DFT results

Within HISS, the (010) surface of GaCrAg2F8 in #65 (11.4 Å film) is found to have a VBM depth below vacuum of 8.90 eV.
Within vdW-DF, a neutral Mg-on-Cl antisite (next to 2 Mg and 1 Mn) in a sheet of Mg2MnCl6 (27-atom cell) (remark: doubtful) is found to have a VBM depth below vacuum of 4.47 eV.
The (11-20) surface of Sr2CdO3 in P-3m1 (10.6 Å film) was studied in optB86b-vdW, where its VBM depth below vacuum equals 3.92 eV.
The (100) surface of BiLuO4 in #14 (7.6 Å film) was studied in GGA-PBEsol, where its VBM depth below vacuum equals 5.66 eV.
Within LDA, a freestanding sheet of SnHfS4 in #15 (2 layers) is found to have a VBM depth below vacuum of 6.85 eV.
A substitutional Re impurity at the Mn site (Re(Mn)) in a sheet of Mn2MgO8 (1 in 6) was studied in GGA-PBEsol (remark: doubtful), where its VBM depth below vacuum equals 8.49 eV.
The (11-20) surface of BiCsSTe in #160 (6.5 Å film) was studied in HSE, where its VBM depth below vacuum equals 5.09 eV.
The (010) surface of Si2CGe in Cm (8.3 Å film) was studied in r²SCAN, where its VBM depth below vacuum equals 4.80 eV.
The (010) surface of Al4InAs3Sb2 in #44 (4.2 Å film) was studied in HSE, where its VBM depth below vacuum equals 5.48 eV.
Te substituting for S in a sheet of InGeS3 (16.7% Te) was studied in r2SCAN+SOC (remark: doubtful), where its VBM depth below vacuum equals 6.31 eV.
A (11-20)-oriented slab of AlSrSiH (about 8 Å thick, with Br for the outermost H) was studied in HSE, where its VBM depth below vacuum equals 4.66 eV.
The (001) surface of Ca2LaSbO6 in P21/c (4.1 Å film) was studied in PBEsol+D3, where its VBM depth below vacuum equals 3.39 eV.